DFT results

Ir₈Fe₄Mn (Cm, monoclinic) | r²SCAN | ΔEf -0.12 eV/atom
Zn2I3Br (C2) | r2SCAN+rVV10 | ΔEf -0.75 eV/atom